Formula, Space group, System, Functional, Remark, Result
MgSc2Ga, P4/mmm, -, DFT (PBEsol), doubtful: two programs disagree under PBEsol, c-axis unscreened plasma energy 3.764 eV
InAlS2, Ima2, -, PET-MAD-S 1.6 (machine-learned potential), -, bulk elastic modulus 35 GPa
CdZn4Se4Te, Imm2, -, HSE06 hybrid DFT, -, first-shell Se bond distance (max.) 2.642 Å
CaLaNiCu, Amm2, -1.5% uniaxial deformation along [001], PET-OMAD-S (machine-learned potential), doubtful: it relaxed to a cell whose proportions differ from the given one's by over 8%, lowest zone-center optical phonon frequency (negative if imaginary) 108.8 1/cm
InBPAs, Pmm2, -, DFT (PBEsol), -, transverse sound velocity vt of the polycrystalline aggregate 2.827 km/s; Debye characteristic temperature from elastic data 354.1 K
Au3Ag, Pmm2, -, r²SCAN+rVV10+SOC, -, formation enthalpy 0.0 eV/atom
BaYF5, P4/mmm, -, r²SCAN+D3(BJ), -, calculated minimum direct band gap 7.418 eV
HfNb3C4, Pm-3m, -, HSE06 hybrid DFT, without LO-TO splitting, top zone-centre optical mode 663 1/cm
BeCd4SeTe4, R3m, -, PET-OMAD-S+D3(BJ) (machine-learned potential), -, lowest zone-center optical phonon frequency (negative if imaginary) 20.42 1/cm
HfSi2C3, Pmm2, -, PET-OMAD-S (machine-learned potential), -, lowest zone-center optical phonon frequency (negative if imaginary) 71.68 1/cm
Hf2Nb2VN5, P3m1, -, DFT (PBEsol), -, electron-phonon resistivity at 300 K 31 μΩ-cm
Mg2STe, P3m1, -, DFT (PBEsol), -, average volume per atom 27 Å3/atom
WAl, Pmma, -, DFT (PBEsol), -, average volume per atom 15 Å3/atom
Rb2NaAgTiS4, C222, -, HSE06 hybrid DFT, -, calculated band-gap energy 2.8 eV
NaTlSe2, P-6m2, -, r2SCAN meta-GGA, -, average volume per atom 29 Å3/atom
AgNi2InSb, P3m1, -, PET-OMat-S (machine-learned potential), -, formation enthalpy -0.1 eV/atom
Rb2RuO2Cl4, I4/mmm, -, r2SCAN meta-GGA, without LO-TO splitting, top zone-centre optical mode 911 1/cm
InSiTe3, P-31m, ε_biax = +2.4% in the (0001) plane, rVV10, -, E_strained − E_unstrained 9.090 meV per atom; half-trace of the in-plane stress tensor (compression negative) 1.814 GPa
RbAuICl, Cm, on the lattice of KAuICl, evGW@r²SCAN, -, calculated band-gap energy 6.6 eV
Cu3AuSn2, P-3m1, -, HISS, -, electronic density of states near the Fermi level (within about 0.2 eV) 0.238 states/eV per atom
InAl4P5, Imm2, -, r²SCAN+D3(BJ), -, mean electronic dielectric constant ε∞ 7.726; static refractive index n(0) averaged over directions 2.780
hexagonal close-packed aluminum, -, -, EAM (force field), without LO-TO splitting, top zone-centre optical mode 290 1/cm
TiCrNiAl, F-43m, +2.4% uniaxial deformation along [001], r2SCAN meta-GGA, -, density 5.475 g/cm3; average nearest-neighbor distance ⟨dNN⟩ 2.635 Å; shortest center-to-vertex distance in the Ni coordination polyhedron 2.635 Å; first-shell Ni bond distance (max.) 2.635 Å; mean strain normal to the load axis -0.931 %
NaAlP2Se3S3, P1, -, HSE06+D3, -, average volume per atom 23 Å3/atom